Simulation summary

Formula	Symmetry	Case	Method	Result
AuBGeO4	I-4	-	DFT-HSE06	calculated minimum direct band gap 2.568 eV
In4GaP3As2	R3m	+3% uniaxial strain along [11-20], other dimensions held	DFT-HSE06	calculated minimum direct band gap 0.513 eV
Be2Cd2MgTe5	I-4m2	-	DFT (LDA)	calculated minimum direct band gap 1.400 eV
CN	Pnnm	-	TASK	calculated minimum direct band gap 5.095 eV
YLaO4	P1	under biaxial strain of +4.5% in the (010) plane, other dimensions fixed	DFT (LDA)	calculated minimum direct band gap 2.547 eV
La4N2O3	C2/m	-	r2SCAN+D3(BJ)	calculated minimum direct band gap 2.066 eV
RbTl2TaO4	Cm	-	DFT-r2SCAN	calculated minimum direct band gap 3.645 eV
SrBaTe2O8	R-3	-	DFT-HSE06	calculated minimum direct band gap 4.553 eV; Hill shear modulus 11.59 GPa; Hill Young's modulus EH 31.37 GPa; stiffness matrix element C11 56.53 GPa; stiffness matrix element C12 37.36 GPa; stiffness matrix element C13 28.50 GPa